1. Cu2MgTiS4 (space group I-42m), Ni_Mg center: r2SCAN with HSE06 band edges number of unpaired electrons in the 0 charge state 2, number of unpaired electrons in the -1 charge state 1
2. Hf2N2S (space group Immm), interstitial S, in the growth that favours it most: r2SCAN with HSE06 band edges (remark: further charges may be stable) E_f(q = 0, E_F = E_VBM) 1.65 eV, E_f(q = -1, E_F = E_VBM) 3.94 eV, E_f(q = -2, E_F = E_VBM) 5.62 eV
3. Sc2GeS4 (space group Pnma), (102) slab, Ge termination above 2 S: r²SCAN γ_surf 0.5 J/m²
4. Sr3CaO4 (space group Cmmm), Cl_O center, site 4h at 0.26 0 0.5, in the growth that favours it most: r2SCAN with HSE06 band edges formation energy with the Fermi level at midgap -0.14 eV
5. m-hafnia, Lu_Hf-W_Hf complex: PBE0 charge-state transition level (+/0) referenced to the VBM 3.41 eV, charge-state transition level (0/-) referenced to the VBM 4.10 eV, charge-state transition level (-/2-) referenced to the VBM 5.65 eV
6. Ba6Ni5O15 (space group R32), (01-12) slab, O (out of BaO) termination above O, Ni, O, 2 Ba (out of Ba2O) and 2 O: r2SCAN+U μ_loc (topmost Ni atoms) 1.10 μB
7. Y2SiO5 (space group P21/c), O vacancy, site 4e at 0.29 0.07 0.34: DD-RSH-CAM charge-state transition level (2+/0) referenced to the VBM 4.86 eV, charge-state transition level (2+/0) under the CBM 3.31 eV, charge-state transition level (0/-) referenced to the VBM 7.19 eV, charge-state transition level (0/-) under the CBM 0.99 eV, charge-state transition level (-/2-) referenced to the VBM 7.44 eV, charge-state transition level (-/2-) under the CBM 0.74 eV
8. L12 zirconium trialuminide, (110) slab, ZrAl termination above 2 Al and, on the other side, 2 Al termination above ZrAl: r²SCAN mean surface energy γ 1.58 J/m², mean surface stress (f_xx + f_yy)/2 (tension positive) 1.8 N/m